Simulation summary

compound	system	theory	remark	log10 k<sub>fwd</sub> (k<sub>fwd</sub> in s⁻¹, adsorbed reactant) at 250 °C
methyl-functionalized amorphous SiO<sub>2</sub> (model of SiOCH) with 2.8 Si-CH<sub>3</sub>/nm² and 1.4 OH/nm²	reaction imidazole → N2C3H3* + H* (by N-H scission, opening one of the surface's Si-O bonds), 1.45 nm² surface unit cell, gas-phase pressure of 10 Pa	transition-state theory on rev-vdW-DF2//r2SCAN+rVV10	this method missed its lab check on sticking probabilities; a lower path may exist; one patch of a glass that a learned potential made; the slab may have a lower form; with estimated vibrations	-11.1